Calculated properties

Q: What does r²SCAN give for cubic Sc2AgGa (Fm-3m)?
A: The average Bader volume of Sc is 12.1 Å^3, the average Bader volume of Ag is 26.3 Å^3 and the average Bader volume of Ga is 27.1 Å^3.

Task: estimate the r²SCAN result for monoclinic CaMg2Ga2N4 (Cm).
Answer: average Bader volume of Ca 12.8 Å^3, average Bader volume of Mg 5.2 Å^3, average Bader volume of Ga 9.9 Å^3 and average Bader volume of N 17.4 Å^3